When a P vacancy decorated with O near the Al2O3 on In-terminated InP(001) interface (2.0 Å from interface 1 into the InP, whose upper (001) face is cation-terminated and abuts Al2O3) is calculated with HISS (remark: one site in one model; shallow levels aren't counted; includes a wider rearrangement of the stack), the stable charge state q at EF = EV (InP) is 1 e and the stable charge state at the CBM of InP is -1 e.